CdGa2S3Se in P1 by r²SCANh → computed minimum vertical band gap 3.083 eV
Cd3Mg2STe4 in R3m, No. 160 by HSE06 → computed minimum vertical band gap 1.307 eV